First-principles data

DFT-PBEsol gives ZnCu2Si2 (C2/m) (+2% biaxial strain parallel to (001)) a D(E) averaged from about 0.2 eV below to about 0.2 eV above E_F of 0.309 states/eV per atom and a mean in-plane stress σ_∥ (positive = tensile) of 2.790 GPa.
WC predicts that LaCuGe (P-6m2) (+0.75% biaxial strain in the (0001) plane) has a D(E) averaged from about 0.2 eV below to about 0.2 eV above E_F of 0.661 states/eV per atom, a mean magnitude of the group velocity on the Fermi surface of 2.581 10⁵ m/s, an energy relative to the unstrained structure of 1.391 meV/atom and a mean in-plane stress σ_∥ (positive = tensile) of 1.343 GPa.
DFT (r2SCAN) gives Ir3Co (Pm-3m) a D(E) averaged from about 0.2 eV below to about 0.2 eV above E_F of 1.374 states/eV per atom and a mean magnitude of the group velocity on the Fermi surface of 4.124 10⁵ m/s.
optPBE-vdW predicts that FeCr3Hf2 (R-3m) has a D(E) averaged from about 0.2 eV below to about 0.2 eV above E_F of 1.003 states/eV per atom, a spin polarization around the Fermi energy of 4.10 % and a largest on-site spin moment of 0.462 μ_B.
DFT (LDA) gives USiS (P4/nmm) a D(E) averaged from about 0.2 eV below to about 0.2 eV above E_F of 1.655 states/eV per atom, a spin polarization around the Fermi energy of 46.77 % and a largest on-site spin moment of 1.178 μ_B.
r²SCAN+rVV10 gives Au5Mg2P2 (P4/mmm) (lattice parameters set to Mg2Pd5P2 values) a D(E) averaged from about 0.2 eV below to about 0.2 eV above E_F of 0.199 states/eV per atom.
DFT (r2SCAN) predicts that Cr2La2C3 (C2/m) (lattice parameters set to La2Mo2C3 values) has a D(E) averaged from about 0.2 eV below to about 0.2 eV above E_F of 0.812 states/eV per atom.
DFT-PBEsol predicts that HfNi (Pm-3m) (lattice parameters set to NiTi values) has a D(E) averaged from about 0.2 eV below to about 0.2 eV above E_F of 0.800 states/eV per atom, a mean magnitude of the group velocity on the Fermi surface of 5.584 10⁵ m/s and a largest on-site spin moment of 0.000 μ_B.
optB88-vdW predicts that GaInCd2Ag2 (Pm) has a D(E) averaged from about 0.2 eV below to about 0.2 eV above E_F of 0.304 states/eV per atom.
TM predicts that Pb2IrLa (Cmcm) has a D(E) averaged from about 0.2 eV below to about 0.2 eV above E_F of 0.552 states/eV per atom.
DFT (r2SCAN) gives SnAuCu4 (C2) a D(E) averaged from about 0.2 eV below to about 0.2 eV above E_F of 0.255 states/eV per atom.
SCAN+rVV10 predicts that CuZr2Sb3 (P-4m2) has a D(E) averaged from about 0.2 eV below to about 0.2 eV above E_F of 0.555 states/eV per atom.
DFT-PBEsol predicts that Ga2Zn2YSr (P-3m1) has a D(E) averaged from about 0.2 eV below to about 0.2 eV above E_F of 0.392 states/eV per atom.
DFT (LDA) gives MgCuZn2Se4 (I-42m) a D(E) averaged from about 0.2 eV below to about 0.2 eV above E_F of 0.603 states/eV per atom.
hybrid DFT (HSE06) predicts that Sc2Se (P-3m1) has a D(E) averaged from about 0.2 eV below to about 0.2 eV above E_F of 0.684 states/eV per atom.
DFT (r2SCAN) predicts that SnWTi2 (Cmcm) (sheared by +1.5% between the [010] and [001] axes) has a D(E) averaged from about 0.2 eV below to about 0.2 eV above E_F of 0.341 states/eV per atom, an energy relative to the unstrained structure of 0.789 meV/atom and a τ of 0.919 GPa.
DFT-PBEsol predicts that Pb4Sc5 (C2/m) has a D(E) averaged from about 0.2 eV below to about 0.2 eV above E_F of 0.769 states/eV per atom, a modulus of rigidity (Hill average) of 34.04 GPa, a VRH Young's modulus of 87.53 GPa, a VRH Poisson's ratio of 0.286, an isotropic aggregate V_P of 3.705 km s⁻¹ and a transverse sound velocity v_t of the polycrystalline aggregate of 2.029 km s⁻¹.
WC gives L12 Co3Ti (Pm-3m) a D(E) averaged from about 0.2 eV below to about 0.2 eV above E_F of 1.401 states/eV per atom, a mean magnitude of the group velocity on the Fermi surface of 2.264 10⁵ m/s, a spin polarization around the Fermi energy of -34.91 % and a largest on-site spin moment of 0.899 μ_B.
r²SCAN+SOC predicts that Lu3CP (Cmcm) has a D(E) averaged from about 0.2 eV below to about 0.2 eV above E_F of 0.644 states/eV per atom.
HISS gives Mg5Zn (Amm2) (+2% biaxial strain in the (100) plane) a D(E) averaged from about 0.2 eV below to about 0.2 eV above E_F of 0.305 states/eV per atom, an energy relative to the unstrained structure of 4.615 meV/atom and a mean in-plane stress σ_∥ (positive = tensile) of 1.617 GPa.
hybrid DFT (HSE06) gives Cu5Ag (R32) (lattice parameters set to RhCu5 values) a D(E) averaged from about 0.2 eV below to about 0.2 eV above E_F of 0.243 states/eV per atom.
MS1 gives Mn4N (Pm-3m) a D(E) averaged from about 0.2 eV below to about 0.2 eV above E_F of 0.955 states/eV per atom, a spin polarization around the Fermi energy of 51.84 % and a largest on-site spin moment of 2.980 μ_B. In the lab, Mn4N (Pm-3m) shows an ordered moment of 4 μB (for Mn, corner site).
rSCAN predicts that Ti7Te (Fm-3m) (at 12 GPa) has a D(E) averaged from about 0.2 eV below to about 0.2 eV above E_F of 1.145 states/eV per atom.
TPSS predicts that NbCr8 (I4/mmm) has a D(E) averaged from about 0.2 eV below to about 0.2 eV above E_F of 0.644 states/eV per atom.